First-principles data

PET-OMat-S (machine-learned potential) run on rhombohedral MoVN2 (space group R-3m, No. 166) (remark: without LO-TO splitting) finished: highest optical phonon frequency at Γ = 576 cm-1
MACE-MPA-0 (machine-learned potential) run on trigonal Nb5Ta5N12 (space group P321, No. 150) (remark: without LO-TO splitting) finished: highest optical phonon frequency at Γ = 633 cm-1